TiAg$_{2}$Zn [I4/mmm]; r²SCAN; electron-phonon resistivity at 300 K 25.3 μΩ cm
NbVRuC [P$\bar{6}$m2]; r²SCAN; electron-phonon resistivity at 300 K 60.0 μΩ cm
MgAlB4 [P6/mmm], 1 + 1 superlattice; GGA-PBEsol (remark: doubtful); electron-phonon resistivity at 300 K 3.7 μΩ cm
Sc3Rh2Pt [P4/mmm]; GGA-PBEsol; electron-phonon resistivity at 300 K 8.8 μΩ cm
HfZrC [P3m1]; r²SCAN; electron-phonon resistivity at 300 K 25.3 μΩ cm
Zr$_{2}$HfC$_{2}$N [P$\bar{3}$m1]; GGA-PBEsol; electron-phonon resistivity at 300 K 11.1 μΩ cm
HfW2TiSi4 [Pm]; r²SCAN (remark: doubtful); electron-phonon resistivity at 300 K 67.2 μΩ cm
La2AgCu [Amm2]; GGA-PBEsol; electron-phonon resistivity at 300 K 76.7 μΩ cm
BaSc$_{3}$Al$_{8}$ [P3m1]; r²SCAN; electron-phonon resistivity at 300 K 45.4 μΩ cm
Zr2Cu2GeSiSb2 [P-4m2]; GGA-PBEsol; electron-phonon resistivity at 300 K 30.0 μΩ cm
YLiAu$_{4}$ [R3m]; r²SCAN; electron-phonon resistivity at 300 K 84.9 μΩ cm
Sr$_{2}$Rh$_{2}$GeSi [P4mm]; r²SCAN; electron-phonon resistivity at 300 K 23.8 μΩ cm
Mg$_{3}$VRh$_{4}$ [R$\bar{3}$m]; GGA-PBEsol; electron-phonon resistivity at 300 K 18.4 μΩ cm
SrAg$_{2}$PtGe [I4mm]; GGA-PBEsol; electron-phonon resistivity at 300 K 20.8 μΩ cm
W$_{5}$Cu [P4/mmm], constrained to the Nb$_{5}$Cu lattice; GGA-PBEsol; electron-phonon resistivity at 300 K 41.2 μΩ cm
LaYPtCu [Amm2], on the lattice of LaYPtPd; r²SCAN; electron-phonon resistivity at 300 K 36.3 μΩ cm
RhPt2Zn [P4/mmm]; r²SCAN; electron-phonon resistivity at 300 K 9.6 μΩ cm
Si4C3Ge [P-43m]; GGA-PBEsol (remark: doubtful); electron-phonon resistivity at 300 K 39.7 μΩ cm
HfRhSi$_{2}$ [Pmn2$_{1}$], constrained to the HfNiSi$_{2}$ lattice; GGA-PBEsol; electron-phonon resistivity at 300 K 53.6 μΩ cm
Ba$_{2}$Au [R$\bar{3}$m]; GGA-PBEsol; electron-phonon resistivity at 300 K 44.1 μΩ cm
YAu$_{2}$Mg$_{2}$ [I4/mmm], constrained to the YAu$_{2}$Al$_{2}$ lattice; GGA-PBEsol; electron-phonon resistivity at 300 K 19.6 μΩ cm
CaZn$_{2}$ [Imma]; r²SCAN; electron-phonon resistivity at 300 K 21.4 μΩ cm
Y3RuNi2 [P4/mmm]; r²SCAN; electron-phonon resistivity at 300 K 11.1 μΩ cm
Ru$_{5}$Cu$_{3}$ [Amm2]; r²SCAN; electron-phonon resistivity at 300 K 57.0 μΩ cm